Calculated properties

Crystal; Symmetry; System; Method; Result
CsCl-type aluminium antimonide; -; -; DFT-r2SCAN; density of states within about 0.2 eV of the Fermi level 0.493 states/eV per atom
tetragonal LaMnPS; #129; -; PW91; "density of states within about 0.2 eV of the Fermi level 0.476 states/eV per atom; spin polarisation near the Fermi level -2.28 %; largest spin moment on one atom 1.737 μB"
Pd2GeSi; P21/m; -; DFT-PBEsol; density of states within about 0.2 eV of the Fermi level 0.288 states/eV per atom
delta-tungsten mononitride; #187; biaxially strained by +1% in the (0001) plane; SCAN; "density of states within about 0.2 eV of the Fermi level 0.463 states/eV per atom; mean Fermi velocity 7.627 10⁵ m/s"